With DFT-PBEsol, we obtain for Ba3P2Se8 [No. 166] an elastic constant C33 of 68.02 GPa, an elastic constant C44 of 9.89 GPa, a Poisson's ratio from the Hill-averaged bulk and shear moduli of 0.320, a longitudinal sound speed in the polycrystalline material of 3.411 km s⁻¹, a polycrystalline shear wave velocity of 1.755 km s⁻¹ and a Debye characteristic temperature from elastic data of 192.6 K. Calculations on Sc2RuAgC [No. 123] with vdW-DF2 yield an elastic constant C33 of 345.2 GPa, an elastic constant C44 of 37.11 GPa, a Poisson's ratio from the Hill-averaged bulk and shear moduli of 0.293, a longitudinal sound speed in the polycrystalline material of 5.607 km s⁻¹, a polycrystalline shear wave velocity of 3.035 km s⁻¹ and a Debye characteristic temperature from elastic data of 389.2 K. Calculations on Al2LaZn3 [No. 191] with DFT-PBEsol yield an elastic constant C33 of 164.1 GPa, an elastic constant C44 of 52.27 GPa, a ħω_p (directional average) of 5.176 eV, a bare in-plane plasma frequency ωp,ab of 5.171 eV, a free-carrier plasma energy in the c direction of 5.185 eV and a (ρλ)_avg over directions of 12.54 10⁻¹⁶ Ω m². With DFT-PBEsol, we obtain for YNi2Ga4 [No. 139] an elastic constant C33 of 198.2 GPa, an elastic constant C44 of 26.44 GPa, a Poisson's ratio from the Hill-averaged bulk and shear moduli of 0.356, a longitudinal sound speed in the polycrystalline material of 4.614 km s⁻¹, a polycrystalline shear wave velocity of 2.182 km s⁻¹ and a Debye characteristic temperature from elastic data of 296.9 K. Calculations on NbWCuAl3 [No. 160] with DFT-PBEsol yield an elastic constant C33 of 397.4 GPa, an elastic constant C44 of 123.9 GPa, a Poisson's ratio from the Hill-averaged bulk and shear moduli of 0.217, a longitudinal sound speed in the polycrystalline material of 6.519 km s⁻¹, a polycrystalline shear wave velocity of 3.921 km s⁻¹ and a Debye characteristic temperature from elastic data of 532.2 K. Calculations on Ti5Pt3 [No. 123] with DFT-PBEsol yield an elastic constant C33 of 234.3 GPa, an elastic constant C44 of 78.24 GPa and a Poisson's ratio from the Hill-averaged bulk and shear moduli of 0.376. Calculations on Pb5S2Se3 [No. 166] with DFT-HSE06 yield an elastic constant C33 of 79.73 GPa, an elastic constant C44 of 44.97 GPa, a Poisson's ratio from the Hill-averaged bulk and shear moduli of 0.257, a longitudinal sound speed in the polycrystalline material of 3.466 km s⁻¹, a polycrystalline shear wave velocity of 1.982 km s⁻¹ and a Debye characteristic temperature from elastic data of 215.3 K. Calculations on BaCa2LaIr [No. 123] with DFT-PBEsol yield an elastic constant C33 of 103.4 GPa, an elastic constant C44 of 16.00 GPa, a ħω_p (directional average) of 2.923 eV, a bare in-plane plasma frequency ωp,ab of 3.028 eV, a free-carrier plasma energy in the c direction of 2.700 eV and a (ρλ)_avg over directions of 23.04 10⁻¹⁶ Ω m².